Computed values

## tetragonal BaSr2InO (space group P4/mmm, No. 123), neutral O vacancy (V_O), 30-atom supercell, referenced to the pure elements
GGA-PBEsol results
energy of formation: 6.14 eV

## trigonal gadolinium trihydride (space group P-3c1, No. 165), neutral H vacancy (V_H) (12-fold site), in the gadolinium-rich limit, using a cell of 24 atoms
r²SCAN results
remark: doubtful: it includes the strain energy of another functional's geometry
energy of formation: 0.02 eV